triclinic C2H9NO6P2 (P-1) by r2SCAN+rVV10 -> formation energy -1.1 eV per atom
Sc3Ag2Au (P4/mmm) by r2SCAN -> reflectance (450 nm) 36 %, reflectance (550 nm) 29 %, reflectance (633 nm) 46 %, reflectance (650 nm) 49 %
monoclinic MgAu2Zn2Ga2 (C2/m) by r2SCAN -> states at the Fermi level per eV per atom of its element (Au 5d) 0.060, states at the Fermi level per eV per atom of its element (Zn 3d) 0.005, states at the Fermi level per eV per atom of its element (Ga 4s) 0.060, states at the Fermi level per eV per atom of its element (Ga 4p) 0.32
triclinic C8H8N2S (P-1) by r2SCAN+rVV10 -> elastic constant (C11) 23.7 GPa, elastic constant (C12) 9.6 GPa, elastic constant (C13) 8.5 GPa, elastic constant (C22) 17.5 GPa, elastic constant (C23) 4.4 GPa, elastic constant (C33) 26.6 GPa